r2SCAN meta-GGA gives Te<sub>S</sub> (next to 3 Pt) in Sn<sub>2</sub>Pt<sub>3</sub>S<sub>2</sub>Se<sub>8</sub> [No. 156] (1 out of 6) (remark: doubtful: it includes the strain energy of another functional's geometry) a substitution energy E<sub>sub</sub> of -0.05 eV.